Computed values

compound & space group & theory & result & measured \\
\hline
C14H16S4 & P-1 & r2SCAN+rVV10 shifted to the HSE06 gap & long-wavelength limit of the optical refractive index n$_∞$ 1.91; electronic dielectric constant 3.63; index of refraction at 589 nm 1.98; birefringence Δn at long wavelengths 0.338; optical birefringence at 589 nm 0.395; Abbe number 15 & - \\
Na2RaCl4 & Cmcm & r2SCAN+rVV10 shifted to the HSE06 gap & long-wavelength limit of the optical refractive index n$_∞$ 1.68; electronic dielectric constant 2.81; index of refraction at 589 nm 1.70; birefringence Δn at long wavelengths 0.023; optical birefringence at 589 nm 0.024; Abbe number 47 & - \\
AcMgSnBr & R-3m & r2SCAN+rVV10 shifted to the HSE06 gap & long-wavelength limit of the optical refractive index n$_∞$ 3.29; electronic dielectric constant 10.8; index of refraction at 589 nm 4.64; birefringence Δn at long wavelengths 0.211; optical birefringence at 589 nm 0.474; direct absorption edge (α = 1 μm⁻¹) 1.40 eV & - \\
IrGa$_3$ & P4$_2$/mnm & r2SCAN shifted to the HSE06 gap & long-wavelength limit of the optical refractive index n$_∞$ 5.44; electronic dielectric constant 29.6; index of refraction at 589 nm 4.61; birefringence Δn at long wavelengths 0.881; optical birefringence at 589 nm 1.493; direct absorption edge (α = 1 μm⁻¹) 0.49 eV & - \\
K$_3$TcH$_8$ & I$\bar{4}$2m & r2SCAN shifted to the HSE06 gap & long-wavelength limit of the optical refractive index n$_∞$ 1.78; electronic dielectric constant 3.16; index of refraction at 589 nm 1.81; birefringence Δn at long wavelengths 0.017; optical birefringence at 589 nm 0.023; Abbe number 30 & - \\
Na$_3$Sr$_2$PaO$_6$ & C2/m & r2SCAN shifted to the HSE06 gap & long-wavelength limit of the optical refractive index n$_∞$ 1.76; electronic dielectric constant 3.10; index of refraction at 589 nm 1.79; birefringence Δn at long wavelengths 0.057; optical birefringence at 589 nm 0.060; Abbe number 43 & - \\
scheelite YLF & - & r2SCAN shifted to the HSE06 gap & long-wavelength limit of the optical refractive index n$_∞$ 1.48; electronic dielectric constant 2.19; index of refraction at 589 nm 1.49; birefringence Δn at long wavelengths 0.013; optical birefringence at 589 nm 0.013; Abbe number 100 & refractive index = 1.46 (tetragonal, single crystal, average index) \\
Li$_2$CuNiO$_4$ & C2/c & r2SCAN+U shifted to the HSE06 gap & long-wavelength limit of the optical refractive index n$_∞$ 2.50; electronic dielectric constant 6.24; index of refraction at 589 nm 2.85; birefringence Δn at long wavelengths 0.381; optical birefringence at 589 nm 0.461; direct absorption edge (α = 1 μm⁻¹) 2.41 eV & - \\